Relaxed structures from a DFT study of one Ar atom in amorphous GeO2

They can include metastable forms, forms that only their symmetry keeps from distorting, and reference structures, such as a clean host or a free molecule. Many lattices were held, and may come from another functional. Learned potentials proposed many of the starting structures, and made any amorphous part.

A cell of the film with one added Ar (1 Ar, 36 Ge and 72 O atoms), relaxed in r2SCAN+rVV10:
109
Lattice="11.8669 0.0564 -0.0506 0.0564 12.0589 -0.1648 -0.0507 -0.1647 12.2293" pbc="T T T"
Ge 1.882 4.708 -0.052
O 11.364 8.956 -0.114
Ge 8.569 6.618 -0.006
O 1.705 0.571 0.074
Ge 7.9 3.451 0.154
Ge 11.697 7.154 0.167
O 7.651 5.166 0.311
O 10.177 6.372 0.611
O 4.942 7.213 0.577
Ge 6.13 8.485 0.771
O 1.004 5.916 0.857
O 7.773 7.901 0.902
O 2.243 3.384 1.044
O 3.615 11.154 1.393
Ge 11.496 9.7 1.461
Ge 2.055 11.961 1.498
O 7.617 2.694 1.698
O 0.769 10.87 1.965
O 11.848 8.005 2.068
O 5.759 9.375 2.23
O 10.021 10.136 2.249
Ge 2.576 2.852 2.661
Ge 4.282 10.183 2.7
O 2.044 1.181 2.86
O 4.31 2.972 2.925
O 9.116 0.635 3.03
O 2.928 9.116 3.029
Ge 8.066 2.018 3.229
Ge 9.604 11.182 3.6
O 2.481 6.493 3.738
Ge 11.209 7.427 3.653
O 9.48 7.635 3.755
O 1.713 3.669 3.949
O 11.599 5.746 3.918
O 6.577 1.563 4.035
O 4.778 11.242 3.981
O 8.961 3.159 4.228
Ge 2.232 8.143 4.289
O 8.238 10.305 4.278
Ge 5.162 2.544 4.393
Ge 1.39 5.295 4.44
O 0.483 8.373 4.63
O 10.869 11.228 4.831
Ge 8.66 8.717 4.907
O 5.617 4.048 5.186
Ge 4.062 11.937 5.415
O 4.114 1.624 5.469
O 7.128 8.095 5.454
O 2.459 11.307 5.728
Ge 9.225 2.956 5.946
O 2.894 8.51 5.864
O 9.923 8.853 6.129
O 1.694 5.431 6.151
O 10.449 4.141 6.341
Ge 10.849 10.337 6.378
O 9.863 1.442 6.574
Ge 6.532 4.219 6.683
O 7.585 5.631 6.687
O 7.687 2.92 6.819
Ge 2.245 9.883 6.779
O 4.928 11.323 6.783
Ge 6.927 7.24 6.97
O 0.541 9.999 7.118
O 7.441 0.008 7.2
O 5.208 7 7.285
O 10.076 11.14 7.736
Ge 9.008 0.49 7.789
Ge 1.532 6.072 7.76
Ge 11.167 4.067 7.94
Ge 6.059 11.785 7.991
O 5.447 4.252 8.055
O 0.667 2.904 8.154
O 1.34 7.746 8.242
O 7.773 8.136 8.19
O 3.213 9.834 8.228
O 11.807 5.645 8.259
Ge 4.693 5.786 8.472
O 2.972 5.51 8.587
O 10.48 8.443 8.937
O 6.179 10.375 9.021
O 9.899 3.729 9.109
O 5.544 1.098 9.165
O 8.74 1.168 9.397
Ge 8.865 8.224 9.546
Ge 0.224 8.13 9.603
O 2.349 1.301 9.746
Ge 0.97 2.363 9.807
Ge 2.756 9.551 9.892
O 5.299 6.341 10.023
O 1.009 9.637 10.104
O 11.405 1.511 10.22
Ge 9.848 2.31 10.155
O 8.619 6.767 10.498
O 8.483 9.651 10.507
Ge 6.877 10.345 10.622
O 0.266 6.78 10.733
O 3.119 8.042 10.718
O 3.587 10.886 10.664
O 0.99 3.786 10.837
Ge 5.899 1.247 10.887
Ge 2.977 0.449 11.148
O 6.671 2.773 11.198
Ge 4.117 6.713 11.272
O 6.883 -0.098 11.483
O 3.311 5.194 11.537
O 5.851 9.295 11.564
O 4.37 1.317 11.757
O 9.427 2.818 11.772
Ar 10.172 11.769 12.007

A cell of the film (36 Ge and 72 O atoms), relaxed in r2SCAN+rVV10:
108
Lattice="11.8669 0.0564 -0.0506 0.0564 12.0589 -0.1648 -0.0507 -0.1647 12.2293" pbc="T T T"
O 11.402 9.004 -0.12
Ge 1.871 4.716 -0.031
Ge 8.575 6.633 -0.02
O 1.718 0.536 0.131
Ge 7.887 3.445 0.208
Ge 11.706 7.195 0.162
O 7.687 5.168 0.299
O 10.187 6.407 0.591
O 4.92 7.231 0.598
Ge 6.128 8.484 0.786
O 1.01 5.956 0.857
O 7.769 7.895 0.905
O 2.229 3.401 1.076
Ge 11.498 9.739 1.458
O 3.655 11.167 1.48
Ge 2.084 11.953 1.56
O 7.556 2.781 1.785
O 0.812 10.846 2.023
O 11.818 8.042 2.069
O 9.996 10.299 2.109
O 5.789 9.365 2.259
Ge 2.55 2.87 2.696
Ge 4.316 10.158 2.763
O 2.062 1.187 2.903
O 4.274 3.049 2.986
O 2.973 9.063 3.049
O 9.094 0.702 3.081
Ge 8.025 2.064 3.291
Ge 9.587 11.211 3.56
Ge 11.193 7.448 3.651
O 9.466 7.698 3.686
O 2.439 6.453 3.765
O 11.543 5.763 3.931
O 1.618 3.654 3.957
O 6.537 1.583 4.084
O 4.836 11.159 4.083
O 8.231 10.315 4.235
O 8.905 3.209 4.301
Ge 2.23 8.114 4.3
Ge 5.121 2.564 4.44
Ge 1.324 5.279 4.466
O 0.481 8.377 4.628
O 10.864 11.194 4.782
Ge 8.641 8.731 4.877
O 5.576 4.043 5.273
O 4.044 1.606 5.449
O 7.123 8.095 5.441
Ge 4.047 11.921 5.447
O 2.456 11.238 5.707
O 2.874 8.451 5.887
Ge 9.196 2.964 6.009
O 9.918 8.832 6.089
O 1.605 5.38 6.181
Ge 10.842 10.318 6.339
O 10.421 4.132 6.444
O 9.828 1.424 6.575
Ge 6.521 4.228 6.749
O 7.579 5.638 6.708
Ge 2.23 9.836 6.787
O 7.671 2.927 6.903
O 4.84 11.411 6.896
Ge 6.925 7.254 6.969
O 0.525 10.003 7.108
O 7.404 0.015 7.213
O 5.205 7.016 7.279
O 10.042 11.101 7.692
Ge 8.988 0.46 7.79
Ge 1.494 6.049 7.782
Ge 11.142 4.014 8.041
Ge 6.044 11.823 8.044
O 5.454 4.292 8.132
O 0.597 2.798 8.236
O 1.276 7.732 8.211
O 7.748 8.177 8.186
O 3.206 9.767 8.234
O 11.818 5.573 8.362
Ge 4.681 5.831 8.49
O 2.964 5.534 8.583
O 10.452 8.446 8.919
O 6.178 10.411 9.068
O 5.557 1.137 9.223
O 9.892 3.661 9.229
O 8.752 1.089 9.424
Ge 8.84 8.256 9.545
Ge 0.196 8.15 9.588
O 2.34 1.282 9.807
Ge 0.937 2.307 9.898
Ge 2.735 9.547 9.902
O 5.264 6.42 10.036
O 0.986 9.662 10.061
Ge 9.836 2.214 10.242
O 11.4 1.436 10.373
O 8.59 6.793 10.485
O 8.492 9.679 10.526
O 0.25 6.81 10.728
Ge 6.886 10.371 10.665
O 3.583 10.868 10.676
O 3.051 8.049 10.77
Ge 5.896 1.257 10.947
O 0.972 3.768 10.876
Ge 2.98 0.425 11.197
O 6.637 2.793 11.264
Ge 4.082 6.735 11.299
O 6.895 -0.079 11.54
O 3.298 5.198 11.541
O 5.854 9.31 11.59
O 4.367 1.288 11.819
O 9.38 2.67 11.865

A cell of the film with one added Ar (1 Ar, 36 Ge and 72 O atoms), relaxed in r2SCAN+rVV10:
109
Lattice="12.3282 -0.2045 -0.2751 -0.2056 11.8077 -0.1257 -0.2774 -0.1251 11.403" pbc="T T T"
O 7.53 10.105 -0.054
O 10.753 0.049 0.074
O 0.96 1.561 0.233
O 3.456 6.505 0.196
O 7.386 1.3 0.44
O 5.723 8.025 0.35
Ge 7.401 8.452 0.577
Ge 10.079 4.52 0.699
O 11.219 3.203 0.783
Ge 1.335 9.063 0.949
O 0.752 10.687 0.85
O 4.696 2.955 1.113
O 0.794 5.728 1.12
Ge 4.204 7.769 1.186
O 8.569 3.848 1.31
O 3.059 9.118 1.324
Ge 0.263 2.462 1.587
O 10.478 5.981 1.637
Ge 10.521 0.211 1.831
Ge 8.044 2.23 1.776
Ge 12.15 6.41 2.016
O 0.312 8.298 2.196
O 7.985 8.324 2.197
O 10.374 10.351 2.221
O 11.966 1.032 2.418
O 1.545 3.293 2.378
O 9.193 1.124 2.483
O 4.804 0.34 2.577
Ge 5.086 2.091 2.599
O 4.717 7.508 2.84
O 3.037 5.459 2.919
O 6.779 2.418 2.964
Ge 1.632 4.63 3.524
Ge 8.918 7.872 3.602
O 5.94 9.921 3.698
O 5.767 5.026 3.764
O 0.282 5.741 3.753
O 10.63 8.204 3.792
Ge 11.086 9.928 3.765
O 4.132 2.791 3.88
Ge 4.363 6.12 3.852
O 8.605 6.168 3.903
Ge 4.736 11.173 3.91
O 0.482 10.141 4.272
O 3.257 10.338 4.353
O 1.956 0.929 4.527
Ar 10.525 3.247 4.615
Ge 7.106 5.706 4.678
O 10.326 11.195 4.742
O 8.287 8.921 4.886
Ge 2.846 2.37 4.992
Ge 6.544 8.94 5.025
Ge 1.782 11.078 4.953
O 1.844 3.8 5.065
O 6.185 7.198 5.084
O 5.523 0.45 5.295
O 3.593 6.401 5.414
O 7.593 4.644 5.971
Ge 10.773 -0.171 6.537
O 5.872 9.61 6.499
O 3.536 2.079 6.577
O 1.754 10.89 6.703
O -0.041 0.96 6.848
Ge 5.065 1.224 6.786
O 4.929 4.422 6.932
Ge 4.154 5.991 7.025
O 9.53 0.898 7.195
O 6.492 2.186 7.184
Ge 6.572 3.949 7.239
O 10.523 10.06 7.191
O 3.288 8.544 7.298
Ge 4.995 8.728 7.744
O 1.18 3.419 7.812
O 9.844 3.771 7.811
O 5.381 7.016 7.787
Ge 1.972 9.553 7.834
O 4.599 0.083 8.038
O 2.787 5.766 8.073
O 0.457 8.729 8.115
Ge 0.572 1.831 8.247
O 9.142 6.568 8.296
Ge 9.902 2.114 8.418
Ge 11.46 9.457 8.541
O 7.273 4.516 8.742
O 7.937 9.144 8.67
Ge 2.172 4.36 8.907
Ge 8.988 4.906 8.857
O 1.947 1.177 9.057
O 11.511 1.809 9.059
O 7.206 -0.003 9.236
Ge 3.312 0.122 9.25
O 5.255 9.53 9.273
O 2.512 10.299 9.334
Ge 8.913 7.888 9.425
Ge 6.862 10.16 9.64
O -0.25 11.137 9.555
O 10.515 8.576 9.716
O 8.768 2.211 9.762
O 5.837 2.566 9.868
O 3.347 3.594 9.96
O 1.02 5.147 9.967
Ge 7.207 1.499 10.129
O 9.69 4.96 10.458
O 3.966 0.721 10.755
Ge 4.342 2.447 10.815
O 8.138 7.343 10.911
O 0.889 7.925 10.909
Ge 1.462 6.268 11.206
Ge -0.137 -0.095 11.328

A cell of the film with one added Ar (1 Ar, 36 Ge and 72 O atoms), relaxed in r2SCAN+rVV10:
109
Lattice="12.3282 -0.2045 -0.2751 -0.2056 11.8077 -0.1257 -0.2774 -0.1251 11.403" pbc="T T T"
O 7.531 10.104 -0.052
O 10.751 0.061 0.086
O 0.959 1.558 0.231
O 3.456 6.509 0.189
O 5.722 8.027 0.349
O 7.396 1.296 0.448
Ge 7.4 8.451 0.578
Ge 10.078 4.521 0.682
O 11.223 3.209 0.781
O 0.744 10.684 0.857
Ge 1.333 9.062 0.95
O 4.696 2.96 1.117
O 0.796 5.724 1.102
Ge 4.202 7.771 1.182
O 8.569 3.854 1.3
O 3.058 9.12 1.321
Ge 0.268 2.466 1.581
O 10.475 5.988 1.611
Ge 10.523 0.226 1.843
Ge 8.046 2.239 1.778
Ge 12.149 6.401 1.997
O 0.318 8.287 2.197
O 7.983 8.325 2.199
O 10.374 10.363 2.227
O 11.968 1.051 2.427
O 1.562 3.29 2.36
O 9.208 1.156 2.501
O 4.807 0.342 2.578
Ge 5.087 2.094 2.601
O 4.716 7.512 2.837
O 3.035 5.467 2.916
O 6.779 2.424 2.965
Ge 1.637 4.622 3.513
Ge 8.92 7.872 3.602
O 0.264 5.705 3.724
O 5.944 9.922 3.698
O 5.765 5.03 3.756
Ge 4.363 6.125 3.849
O 10.632 8.204 3.786
Ge 11.088 9.928 3.767
O 4.134 2.793 3.884
O 8.606 6.167 3.898
Ge 4.737 11.172 3.91
O 0.484 10.137 4.272
O 3.259 10.334 4.351
O 1.961 0.925 4.525
Ge 7.106 5.706 4.671
O 10.327 11.189 4.748
O 8.289 8.919 4.888
Ge 2.846 2.368 4.993
Ge 6.546 8.939 5.025
Ge 1.785 11.075 4.953
O 1.84 3.796 5.058
O 6.186 7.198 5.08
O 5.519 0.448 5.297
O 3.591 6.406 5.411
O 7.592 4.639 5.961
Ar 11.73 5.942 6.395
Ge 10.773 -0.18 6.543
O 5.874 9.61 6.498
O 3.532 2.078 6.579
O 1.758 10.892 6.703
Ge 5.061 1.222 6.788
O -0.044 0.956 6.852
O 4.927 4.422 6.917
Ge 4.155 5.993 7.019
O 9.528 0.886 7.2
O 6.487 2.184 7.185
Ge 6.569 3.947 7.228
O 10.526 10.048 7.192
O 3.29 8.547 7.299
Ge 4.998 8.727 7.744
O 1.185 3.413 7.809
O 9.824 3.757 7.795
O 5.383 7.016 7.784
Ge 1.978 9.559 7.838
O 4.597 0.084 8.044
O 2.791 5.765 8.068
O 0.467 8.736 8.129
Ge 0.57 1.829 8.25
O 9.12 6.568 8.29
Ge 9.897 2.108 8.418
Ge 11.46 9.451 8.547
O 7.264 4.513 8.733
O 7.938 9.147 8.673
Ge 8.979 4.902 8.842
Ge 2.174 4.36 8.901
O 1.941 1.174 9.065
O 11.508 1.815 9.06
O 7.201 -0.002 9.241
Ge 3.312 0.126 9.257
O 5.256 9.528 9.274
O 2.515 10.303 9.341
Ge 8.908 7.885 9.424
Ge 6.862 10.16 9.643
O -0.262 11.137 9.561
O 10.515 8.563 9.715
O 8.768 2.206 9.767
O 5.84 2.568 9.878
O 3.345 3.596 9.961
O 1.019 5.155 9.952
Ge 7.207 1.498 10.137
O 9.691 4.952 10.438
O 3.967 0.726 10.762
Ge 4.342 2.452 10.819
O 8.136 7.341 10.913
O 0.888 7.93 10.906
Ge 1.463 6.272 11.193
Ge -0.143 -0.097 11.334

A cell of the film with one added Ar (1 Ar, 36 Ge and 72 O atoms), relaxed in r2SCAN+rVV10:
109
Lattice="12.3282 -0.2045 -0.2751 -0.2056 11.8077 -0.1257 -0.2774 -0.1251 11.403" pbc="T T T"
O 7.587 10.254 -0.108
O 10.774 0.028 0.053
O 3.528 6.629 0.15
O 0.986 1.529 0.251
O 7.259 1.456 0.368
O 11.448 3.399 0.388
Ar 6.446 5.264 0.392
O 5.7 8.35 0.434
Ge 7.413 8.636 0.597
Ge 10.12 4.488 0.698
O 0.776 10.726 0.922
Ge 1.322 9.091 1.027
O 4.615 2.879 1.12
O 0.931 5.802 1.157
Ge 4.226 7.853 1.226
Ge 0.231 2.53 1.49
O 3.026 9.129 1.478
O 8.881 3.639 1.609
O 10.533 5.967 1.591
Ge 10.496 0.175 1.804
Ge 8.033 2.116 1.793
O 0.271 8.314 2.238
O 8.091 8.536 2.182
O 10.578 10.349 2.203
Ge -0.142 6.61 2.292
O 8.97 0.762 2.384
O 11.711 1.31 2.382
O 1.512 3.27 2.374
O 4.805 0.269 2.577
Ge 5.066 2.024 2.587
O 4.79 7.449 2.83
O 3.056 5.412 2.904
O 6.755 2.377 2.95
Ge 1.64 4.603 3.513
Ge 8.907 7.92 3.597
O 5.773 4.982 3.742
O 0.284 5.706 3.747
O 5.924 9.855 3.716
Ge 4.372 6.076 3.837
O 8.562 6.203 3.759
O 10.616 8.214 3.841
Ge 11.124 9.916 3.803
O 4.126 2.729 3.874
Ge 4.738 11.124 3.923
O 0.501 10.081 4.393
O 3.261 10.31 4.401
O 1.93 0.897 4.544
Ge 7.129 5.678 4.614
O 10.327 11.194 4.739
O 8.269 8.897 4.931
Ge 2.838 2.339 4.991
Ge 1.799 11.06 5.011
O 1.855 3.78 5.061
O 6.206 7.139 5.112
Ge 6.526 8.888 5.056
O 5.531 0.416 5.288
O 3.594 6.418 5.387
O 7.67 4.589 5.869
Ge 10.765 -0.147 6.531
O 5.837 9.566 6.512
O 3.535 2.051 6.576
O -0.026 0.945 6.85
Ge 5.064 1.191 6.776
O 4.976 4.415 6.755
O 1.796 10.888 6.762
Ge 4.175 5.956 6.979
O 6.5 2.158 7.138
Ge 6.601 3.918 7.112
O 9.538 0.966 7.151
O 10.505 10.105 7.224
O 3.273 8.488 7.333
O 5.375 6.973 7.8
Ge 4.982 8.683 7.772
O 1.126 3.415 7.872
O 9.913 3.814 7.906
Ge 1.967 9.514 7.857
O 4.602 0.048 8.026
O 2.835 5.684 8.041
O 0.433 8.714 8.098
Ge 0.572 1.798 8.268
O 9.102 6.578 8.337
Ge 9.908 2.127 8.431
Ge 11.456 9.458 8.543
O 7.24 4.482 8.636
O 7.956 9.195 8.631
Ge 2.141 4.362 8.937
Ge 8.927 4.912 8.876
O 1.97 1.16 9.046
O 11.495 1.725 9.072
O 7.171 0.046 9.163
Ge 3.316 0.076 9.238
O 5.277 9.516 9.278
Ge 8.887 7.93 9.431
O 2.529 10.254 9.353
Ge 6.871 10.212 9.588
O -0.183 11.092 9.579
O 8.732 2.219 9.743
O 10.508 8.578 9.715
O 5.717 2.563 9.763
O 1.032 5.284 9.937
Ge 7.135 1.555 10.046
O 3.219 3.586 10.084
O 9.308 4.984 10.572
O 3.965 0.674 10.746
Ge 4.285 2.41 10.814
O 8.076 7.469 10.92
O 0.909 8.002 10.952
Ge 1.526 6.352 11.202
Ge -0.112 -0.119 11.338

A cell of the film with one added Ar (1 Ar, 36 Ge and 72 O atoms), relaxed in r2SCAN+rVV10:
109
Lattice="12.3282 -0.2045 -0.2751 -0.2056 11.8077 -0.1257 -0.2774 -0.1251 11.403" pbc="T T T"
O 7.606 10.059 -0.115
O 10.842 0.1 0.068
O 3.493 6.464 0.118
O 1.043 1.595 0.18
O 5.716 8.052 0.248
O 7.515 1.283 0.459
Ge 7.407 8.401 0.484
Ge 10.127 4.565 0.628
O 11.302 3.272 0.716
O 0.879 10.71 0.832
Ge 1.393 9.06 0.958
O 4.733 2.905 1.118
O 0.838 5.774 1.103
Ge 4.259 7.683 1.148
O 8.568 3.952 1.187
O 3.1 9.004 1.408
Ge 0.351 2.529 1.519
O 10.508 6.022 1.58
Ge 8.111 2.339 1.733
Ge 10.627 0.348 1.817
O 7.994 8.243 2.096
O 0.317 8.342 2.189
O 10.404 10.488 2.219
O 1.619 3.352 2.339
Ge -0.155 6.651 2.262
O 12.13 1.074 2.365
O 9.505 1.543 2.416
O 4.829 0.286 2.591
Ge 5.136 2.036 2.599
O 4.941 7.304 2.713
Ar 7.567 11.208 2.791
O 6.833 2.412 2.928
O 3.057 5.516 2.903
Ge 1.659 4.674 3.503
Ge 8.85 7.846 3.554
O 0.282 5.753 3.721
O 10.54 8.262 3.747
O 5.784 4.907 3.81
Ge 4.427 6.064 3.843
O 5.553 9.642 3.789
Ge 10.959 9.988 3.8
O 4.164 2.716 3.879
O 8.6 6.137 3.877
Ge 4.597 11.1 3.925
O 3.027 10.412 4.252
O 0.315 10.188 4.49
O 1.83 1.024 4.622
Ge 7.138 5.612 4.68
O 8.162 8.911 4.795
O 10.145 11.216 4.782
Ge 2.856 2.397 4.999
O 1.913 3.866 5.05
Ge 1.649 11.166 5.02
O 6.188 7.073 5.136
Ge 6.437 8.831 5.06
O 5.481 0.321 5.313
O 3.628 6.399 5.39
O 7.671 4.55 5.953
Ge 10.707 -0.186 6.564
O 3.559 2.071 6.573
O 5.89 9.533 6.562
Ge 5.065 1.178 6.777
O 1.83 10.93 6.757
O -0.068 0.887 6.855
O 4.988 4.402 6.868
Ge 4.178 5.95 6.999
O 9.502 0.907 7.233
O 6.502 2.132 7.155
Ge 6.613 3.892 7.212
O 10.493 10.046 7.215
O 3.28 8.518 7.313
O 1.189 3.363 7.797
O 9.898 3.759 7.784
O 5.356 6.971 7.842
Ge 4.977 8.682 7.8
Ge 1.975 9.547 7.841
O 2.798 5.688 8.02
O 4.629 0.072 8.066
O 0.451 8.734 8.088
Ge 0.583 1.773 8.235
O 9.141 6.557 8.205
Ge 9.933 2.121 8.434
Ge 11.463 9.45 8.546
O 7.958 9.133 8.606
O 7.313 4.469 8.712
Ge 9.021 4.904 8.801
Ge 2.181 4.31 8.891
O 1.966 1.14 9.046
O 11.536 1.777 9.059
O 7.26 -0.002 9.231
Ge 3.33 0.085 9.259
O 5.277 9.536 9.29
Ge 8.921 7.863 9.353
O 2.533 10.262 9.353
Ge 6.904 10.15 9.593
O -0.223 11.115 9.563
O 10.521 8.534 9.696
O 8.801 2.236 9.775
O 5.87 2.535 9.899
O 3.362 3.55 9.948
O 1.038 5.131 9.942
Ge 7.257 1.488 10.144
O 9.769 4.998 10.38
O 3.976 0.688 10.767
Ge 4.357 2.41 10.816
O 8.115 7.278 10.807
O 0.944 7.945 10.897
Ge 1.492 6.272 11.162
Ge -0.051 -0.079 11.329

A cell of the film with one added Ar (1 Ar, 36 Ge and 72 O atoms), relaxed in r2SCAN+rVV10:
109
Lattice="12.3282 -0.2045 -0.2751 -0.2056 11.8077 -0.1257 -0.2774 -0.1251 11.403" pbc="T T T"
O 7.547 10.186 -0.111
Ge -0.039 11.803 -0.088
O 3.466 6.561 0.139
O 10.811 0.12 0.234
O 11.455 3.504 0.237
O 0.984 1.533 0.296
O 5.689 8.106 0.292
O 7.262 1.43 0.465
Ge 7.361 8.521 0.465
Ge 10.116 4.562 0.635
Ar 10.491 8.859 0.565
O 0.904 10.752 0.958
O 0.873 5.809 1.129
Ge 1.416 9.105 1.07
O 4.7 2.996 1.166
Ge 4.234 7.767 1.182
Ge 0.244 2.687 1.402
O 3.145 9.142 1.379
O 8.848 3.701 1.515
O 10.544 6.008 1.593
Ge 8.04 2.173 1.85
Ge 10.591 0.423 1.977
O 7.985 8.38 2.077
O 1.595 3.365 2.238
Ge -0.119 6.64 2.314
O 11.638 1.748 2.43
O 0.511 8.291 2.383
O 11.021 10.734 2.439
O 8.996 0.853 2.504
O 4.794 0.326 2.551
Ge 5.076 2.076 2.622
O 4.814 7.43 2.795
O 3.048 5.468 2.928
O 6.764 2.419 3.018
Ge 1.643 4.607 3.483
Ge 8.843 7.932 3.528
O 0.268 5.682 3.74
O 10.536 8.338 3.714
O 5.797 9.85 3.674
O 5.769 4.981 3.752
O 8.583 6.215 3.807
O 4.097 2.722 3.915
Ge 4.384 6.098 3.853
Ge 4.591 11.105 3.851
Ge 11.048 10.014 4.009
O 3.061 10.296 4.175
O 1.842 0.886 4.561
Ge 7.129 5.679 4.621
O 8.197 8.964 4.809
O 0.334 10.053 4.909
O 10.118 11.251 4.869
Ge 2.78 2.317 4.997
O 1.793 3.754 5.018
Ge 6.46 8.909 4.998
O 6.194 7.149 5.084
Ge 1.747 11.059 5.063
O 5.295 0.301 5.327
O 3.605 6.44 5.404
O 7.653 4.571 5.867
O 5.836 9.562 6.493
Ge 10.696 -0.126 6.645
O 3.439 2.046 6.602
O 4.949 4.397 6.743
Ge 4.96 1.171 6.795
O 2.085 10.966 6.789
O -0.054 0.9 6.923
O 6.434 2.107 7.032
Ge 4.186 5.953 6.988
Ge 6.567 3.857 7.069
O 10.518 10.08 7.225
O 9.493 0.964 7.321
O 3.315 8.474 7.387
O 5.419 6.949 7.791
Ge 5.03 8.661 7.771
O 1.14 3.399 7.879
Ge 2.06 9.575 7.881
O 9.921 3.801 7.957
O 0.523 8.783 8.044
O 2.851 5.686 8.059
O 8.811 6.5 8.127
O 4.636 0.161 8.186
Ge 0.562 1.801 8.307
Ge 11.478 9.389 8.51
Ge 9.911 2.147 8.564
O 7.21 4.309 8.628
O 8.033 9.311 8.57
Ge 8.852 4.893 8.84
Ge 2.133 4.373 8.945
O 1.893 1.099 9.133
O 11.515 1.734 9.144
O 7.219 0.095 9.233
Ge 8.812 7.87 9.215
Ge 3.309 0.117 9.346
O 10.54 8.192 9.34
O 5.335 9.519 9.256
O 2.56 10.274 9.418
Ge 6.912 10.241 9.576
O -0.333 11 9.706
O 5.724 2.572 9.845
O 8.752 2.256 9.889
O 0.991 5.303 9.901
O 3.182 3.573 10.102
Ge 7.145 1.581 10.151
O 9.305 5.102 10.516
O 7.935 7.411 10.676
O 3.908 0.735 10.866
Ge 4.281 2.46 10.879
O 0.869 8.03 10.996
Ge 1.466 6.363 11.181

A cell of the film (36 Ge and 72 O atoms), relaxed in r2SCAN+rVV10:
108
Lattice="12.3282 -0.2045 -0.2751 -0.2056 11.8077 -0.1257 -0.2774 -0.1251 11.403" pbc="T T T"
O 7.534 10.113 -0.057
O 10.75 0.054 0.086
O 0.957 1.552 0.242
O 3.458 6.508 0.202
O 7.399 1.296 0.439
O 5.72 8.04 0.354
Ge 7.399 8.462 0.576
Ge 10.072 4.52 0.689
O 11.221 3.209 0.761
O 0.735 10.68 0.869
Ge 1.329 9.059 0.961
O 4.699 2.954 1.111
O 0.796 5.725 1.123
Ge 4.202 7.776 1.189
O 8.57 3.846 1.318
O 3.055 9.124 1.326
Ge 0.257 2.466 1.584
O 10.472 5.985 1.619
Ge 10.516 0.216 1.843
Ge 8.041 2.228 1.78
Ge 12.143 6.4 2.016
O 0.316 8.285 2.21
O 7.983 8.342 2.196
O 10.369 10.356 2.231
O 11.949 1.056 2.432
O 1.544 3.293 2.371
O 9.192 1.133 2.501
O 4.798 0.334 2.57
Ge 5.081 2.085 2.596
O 4.712 7.512 2.843
O 3.018 5.471 2.927
O 6.772 2.412 2.964
Ge 1.622 4.623 3.524
Ge 8.915 7.871 3.595
O 0.249 5.708 3.749
O 5.94 9.917 3.693
O 5.753 5.027 3.751
O 10.627 8.2 3.789
Ge 11.084 9.923 3.771
O 4.126 2.787 3.875
Ge 4.353 6.124 3.853
O 8.594 6.166 3.877
Ge 4.73 11.165 3.902
O 0.48 10.135 4.272
O 3.253 10.328 4.345
O 1.959 0.921 4.522
Ge 7.1 5.701 4.658
O 10.329 11.187 4.754
O 8.286 8.915 4.885
Ge 2.844 2.364 4.99
Ge 6.543 8.934 5.02
Ge 1.782 11.072 4.951
O 1.837 3.791 5.064
O 6.184 7.192 5.08
O 5.51 0.445 5.286
O 3.588 6.41 5.417
O 7.596 4.628 5.94
Ge 10.782 -0.177 6.547
O 5.875 9.61 6.493
O 3.533 2.076 6.576
O 1.757 10.885 6.701
Ge 5.061 1.218 6.78
O -0.032 0.956 6.854
O 4.934 4.427 6.908
Ge 4.159 5.995 7.023
O 9.543 0.898 7.201
O 6.488 2.182 7.174
Ge 6.575 3.945 7.213
O 10.53 10.055 7.202
O 3.294 8.545 7.297
Ge 5.001 8.73 7.742
O 1.189 3.418 7.817
O 9.86 3.769 7.806
O 5.387 7.019 7.786
Ge 1.976 9.552 7.835
O 4.602 0.079 8.036
O 2.799 5.766 8.077
O 0.464 8.724 8.122
Ge 0.581 1.83 8.253
O 9.139 6.57 8.29
Ge 9.916 2.116 8.422
Ge 11.465 9.448 8.551
O 7.277 4.51 8.715
O 7.946 9.147 8.671
Ge 8.989 4.904 8.841
Ge 2.18 4.362 8.91
O 1.954 1.175 9.064
O 11.522 1.806 9.068
O 7.217 0.002 9.232
Ge 3.32 0.119 9.251
O 5.264 9.536 9.269
O 2.518 10.298 9.335
Ge 8.914 7.885 9.426
Ge 6.871 10.165 9.636
O -0.246 11.127 9.568
O 10.52 8.564 9.722
O 8.778 2.216 9.764
O 5.849 2.57 9.871
O 3.358 3.595 9.959
O 1.028 5.148 9.97
Ge 7.218 1.502 10.129
O 9.668 4.963 10.451
O 3.981 0.72 10.753
Ge 4.351 2.446 10.813
O 8.134 7.347 10.913
O 0.886 7.924 10.918
Ge 1.464 6.268 11.211
Ge -0.143 -0.102 11.339
